Simulation summary

According to transition-state theory with Eckart tunneling on PBE0-D3(BJ)//ωB97X-D3(BJ), the vapor-phase ligand metathesis of CuCl with SiH2Cl2 giving CuH and SiHCl3 (remark: not checked against measurements) has a common logarithm of the high-pressure limiting rate coefficient in cm³ molecule⁻¹ s⁻¹ at 100 °C of -15.7, a common logarithm of the high-pressure limiting rate coefficient in cm³ molecule⁻¹ s⁻¹ at 200 °C of -15.2, a common logarithm of the high-pressure limiting rate coefficient in cm³ molecule⁻¹ s⁻¹ at 300 °C of -14.8 and a common logarithm of the high-pressure limiting rate coefficient in cm³ molecule⁻¹ s⁻¹ at 400 °C of -14.5.
According to scalar-relativistic r2SCAN, an isolated W⁰–Tl⁰ atom pair (energetically most favorable electronic state identified) has an E(next) − E(lowest) for the electron configurations found at R = 1.1 Å of 0.22 eV, an E(next) − E(lowest) for the electron configurations found at R = 1.2 Å of 0.20 eV, an E(next) − E(lowest) for the electron configurations found at R = 1.3 Å of 0.02 eV, an E(next) − E(lowest) for the electron configurations found at R = 1.4 Å of 0.01 eV, an E(next) − E(lowest) for the electron configurations found at R = 1.5 Å of 0.43 eV and an E(next) − E(lowest) for the electron configurations found at R = 1.6 Å of 0.55 eV.
At the HSE06+rVV10 on r2SCAN+rVV10 geometries level, one Ta atom on free-standing monolayer 1H-WS2 with one W vacancy (where it lands, in a periodic sheet of 80 atoms) shows an ε_HOMO relative to E_vac on the atom's side of -6.16 eV and an absolute LUMO level on the vacuum scale, atom side of -5.77 eV.
According to CCSD(T)//ωB97X-D3(BJ), the electron-impact fragmentation of RuOBr4 gas into the cation RuBr4⁺ and the atomic anion O⁻ (remark: not checked against measurements; some of this molecule's thresholds have a large triples correction) has a thermochemical threshold E_th(0 K) of 11.15 eV.
According to RPBE//rev-vdW-DF2, Ru(Me-amd)(CO)2 adsorbed on Ru(10-11) (Me-amd: N,N'-dimethylacetamidinate) (remark: the same calculation in rev-vdW-DF2 missed its lab check) has a formation energy E_f with respect to solid ruthenium and gaseous CH4, NH3, H2O and H2 of 7.97 eV.
At the DD-r2SCAN level, Cd_Si in α-quartz O2Si (spin-polarized, total moment 1 μB at charge state +1 and 0 μB at charge state 0) (remark: it has rearranged away from the named sites; the same atoms are lower as another defect; from an extrapolated curve; such barriers missed their lab check, and real ones can be far lower) shows a classical hole capture barrier at charge 0 from the configuration coordinate diagram of 0.56 eV.
At the rev-vdW-DF2 level, *SiF4 → *SiF3 + *F on Ir(211) predosed with silicon to 16.4 atoms nm⁻² (cell cross-section 1.09 nm^2) (remark: this method missed its lab check on clean surfaces' barriers; the layer is metastable) shows an apparent activation energy relative to the gas-phase reactant of 0.49 eV and an E_TS(covered) − E_TS(clean), both relative to the gas phase of 0.01 eV.
According to harmonic transition-state theory on rev-vdW-DF2, the reaction hfac* → CHC(CF3)O* + CF3CO* on Rh(211) (hfac: hexafluoroacetylacetonate) (remark: this method missed its lab check on barriers) has a log10 of the forward rate constant in s⁻¹ at 200 °C of 5.5, a log10 of the forward rate constant in s⁻¹ at 300 °C of 7.0, a log10 of the forward rate constant in s⁻¹ at 400 °C of 8.0 and a log10(k_rev/s⁻¹) at 300 °C, per site at unit coverages of 5.8.
At the HSE06 hybrid DFT level, H_i in cubic CaF2 (ground-state configuration in each charge state) (remark: not checked against measurements) shows a V_rel (q = +1, E_F = VBM) of 6.9 Å3, a relaxation volume ΔV_rel of the +1 charge state, Fermi energy at the conduction band edge of 19.1 Å3, a lower bound over defect orientations of the formation energy change per unit tensile biaxial strain in the (001) plane, charge +1, Fermi level at VBM of -91 meV/%, an upper bound over defect orientations of the formation energy change per unit tensile biaxial strain in the (001) plane, charge +1, Fermi level at VBM of -34 meV/%, a strain derivative of the defect formation energy for uniaxial stress along [110] (tensile strain positive), charge state +1, E_F at the VBM, minimum over defect orientations of -64 meV/% and a maximum strain derivative of the defect formation energy over orientations, uniaxial tension along [110], charge state +1, Fermi level at the VBM of 17 meV/%.
According to r2SCAN meta-GGA, an O atom (neighbours Ga at 1.96 Å (which has 5 O), Zn at 2.00 Å (4 O), In at 2.08 Å (4 O); 2.62 Å from the defect) at an O vacancy holding one H (charge +1; as H on metal; the missing O was bonded to 1 Ga and 2 Zn; nearest metals Ga at 1.5 Å, Zn at 2.0 Å, Zn at 2.6 Å, Ga at 2.9 Å and Ga at 2.9 Å) in amorphous InGaZnO4 (cooled at 3 K/ps) (remark: not checked against measurements; a learned potential made the glass; includes a lasting rearrangement of the glass; without the cell's charged background, about 0.2 eV higher per unit of positive charge; with the core hole its sign may differ) has an initial-state O 1s core-level binding energy shift relative to the O average in the defect-free film of -0.34 eV and a change in the atom's initial-state O 1s binding energy on introducing the defect of -0.33 eV.
According to r2SCAN+rVV10, TiO2:Al (rutile, 2 Al_Ti + 1 V_O in 8 f.u.) (lowest-energy configuration found, (110) film epitaxially strained to RuO2, space group Cm) (remark: not checked against measurements) has an effective coordination number (ECoN) of Ti of 5.1, a largest deviation of Ti from its ideal lattice site of 0.43 Å and a largest deviation of O from its ideal lattice site of 0.28 Å.
According to r2SCAN+rVV10//rev-vdW-DF2, SiClOC(CH3)(CHC(CH3)(O))(a) fragmentation to acac(a) + SiCl(a) on (011)-oriented IrSi with a terminating layer of Si (axes chosen so that b < a < c) (acac: acetylacetonate) (remark: the same calculation in rev-vdW-DF2 missed its lab check) has a forward activation barrier from the adsorbed reactant of 1.46 eV.
At the HSE06-D3(BJ)//r2SCAN+rVV10 level, the reaction Bi (adatom) + As (top layer) → Bi (top layer) + As (adatom) (an adatom's exchange into the top layer) on clean (110) surface of InAs (periodic surface cell, 1.57 nm²) (remark: not checked against measurements; a lower path may exist) shows an E_a of 1.16 eV and an activation energy for the back reaction of 0.59 eV.
At the r2SCAN meta-GGA level, Ti-substituted Pbca ZrO2 (antipolar orthorhombic), Ti/(all cations) = 37.5% (0 GPa, Zr20Ti12O64 quasirandom supercell, single configuration) (remark: not checked against measurements) shows an energy relative to the monoclinic phase of 85.1 meV per formula unit.
According to r2SCAN+rVV10, HfI4 adsorbed on a full inhibitor layer of (dimethylamino)trimethylsilane (bound by SiMe3(NMe2) + H* → SiC3H9* + C2H7N; 2.5 per nm²), less one molecule per cell, on amorphous HfO2 with 6.7 OH per nm² (1.19 nm² cell) (remark: not checked against measurements; includes a rearrangement of the surface; it binds more strongly between the inhibitors; one patch of a glass that a learned potential made) has a molecular adsorption energy, E(surface + molecule) − E(surface) − E(molecule) of -1.38 eV.
At the r2SCAN meta-GGA level, an O atom (bonded to 4 In; 3.49 Å from the defect) at interstitial H (charge +1; as a hydroxyl; nearest metals Ga at 2.4 Å, In at 2.5 Å, Ga at 2.5 Å, In at 2.5 Å and In at 2.6 Å) in amorphous In-Ga oxide (In:Ga = 3:1) (remark: not checked against measurements; a learned potential made the glass; the structure isn't a minimum in HSE06; without the cell's charged background, about 0.2 eV higher per unit of positive charge; with the core hole its sign may differ) shows an initial-state O 1s core-level binding energy shift relative to the O average in the defect-free film of 0.05 eV and a change in the atom's initial-state O 1s binding energy on introducing the defect of 0.07 eV.